Calculated properties

Q: What does G0W0@ωB97X-D3(BJ)//ωB97X-D3(BJ) give for gaseous SiBrI2 (name: bromodiiodosilyl radical) (remark: not checked against measurements)?
A: The binding energy of occupied level 1 (counted from the highest, with levels of like energy grouped) is 8.5 eV, the binding energy of occupied level 2 (counted from the highest, with levels of like energy grouped) is 9.9 eV, the binding energy of occupied level 3 (counted from the highest, with levels of like energy grouped) is 10.1 eV, the binding energy of occupied level 4 (counted from the highest, with levels of like energy grouped) is 10.4 eV, the binding energy of occupied level 5 (counted from the highest, with levels of like energy grouped) is 10.7 eV and the binding energy of occupied level 6 (counted from the highest, with levels of like energy grouped) is 11.0 eV.

Q: What does G0W0@ωB97X-D3(BJ)//ωB97X-D3(BJ) give for gaseous ZrPh(OMe)3 (name: trimethoxo(phenyl)zirconium) (remark: not checked against measurements)?
A: The binding energy of occupied level 1 (counted from the highest, with levels of like energy grouped) is 8.7 eV, the binding energy of occupied level 2 (counted from the highest, with levels of like energy grouped) is 9.0 eV, the binding energy of occupied level 3 (counted from the highest, with levels of like energy grouped) is 10.2 eV, the binding energy of occupied level 4 (counted from the highest, with levels of like energy grouped) is 10.6 eV, the binding energy of occupied level 5 (counted from the highest, with levels of like energy grouped) is 11.1 eV and the binding energy of occupied level 6 (counted from the highest, with levels of like energy grouped) is 11.6 eV.